HSE06 predicts that ZrTi2MoGe2 in P4mm (remark: doubtful: it includes the strain energy of another functional's geometry) has a ΔE_f of -0.5 eV per atom.
PBEsol predicts that TaNb3C3 in R3m has a ΔE_f of -0.6 eV per atom.
When Hf2Si (I4/mcm) is measured, the formation enthalpy is -190 kJ/mol (298 K). PET-OMat-S (machine-learned potential) predicts that Hf2Si (dihafnium silicide) in I4/mcm has a ΔE_f of -0.7 eV per atom.
PBEsol predicts that Al2Ga2SbAs3 in Pmm2 has a ΔE_f of -0.3 eV per atom.
r2SCAN predicts that MgTiZnPt in F-43m has a ΔE_f of -0.6 eV per atom.
optPBE-vdW gives Be2Si2N3Sb in C2 a ΔE_f of -0.6 eV per atom.
GAM predicts that AgInSe2O8 in C2/m has a ΔE_f of -0.7 eV per atom.
LDA predicts that Ag2ZnGeTe4 in I-42m has a ΔE_f of -0.1 eV per atom.
r2SCAN predicts that DyV2O6 in P-31m has a ΔE_f of -3.0 eV per atom.
HSE06 predicts that TiAgNiAl in F-43m (remark: doubtful: it includes the strain energy of another functional's geometry) has a ΔE_f of -0.3 eV per atom.
PBEsol+D3 predicts that CsRb2Na3As2 in R-3m (remark: doubtful: it includes the strain energy of another functional's geometry) has a ΔE_f of -0.3 eV per atom.
r2SCAN gives ordered Mg0.2Cd0.8S in Imm2 a ΔE_f of -1.0 eV per atom.
PBEsol+D3(BJ) predicts that BaSrSbCl in R3m has a ΔE_f of -1.6 eV per atom.
HSE06 predicts that In3BN2P2 in P-4m2 (remark: doubtful: it includes the strain energy of another functional's geometry) has a ΔE_f of 0.0 eV per atom.
HSE06 predicts that BaSr2Ca3 in P4/mmm (remark: doubtful: it includes the strain energy of another functional's geometry) has a ΔE_f of 0.1 eV per atom.
HSE06 gives BaAuZnGa2 in I-4m2 a ΔE_f of -0.4 eV per atom.